Computed values

Q: What does binary-encounter-Bethe (BEB) theory on Hartree-Fock orbitals with an ωB97M-V threshold give for gaseous TiClI (name: chloroiodotitanium) (remark: not checked against measurements)?
A: The total ionization cross section at an incident electron energy of 70 eV is 11.9 Å² and the total ionization cross section at an incident electron energy of 100 eV is 11.1 Å².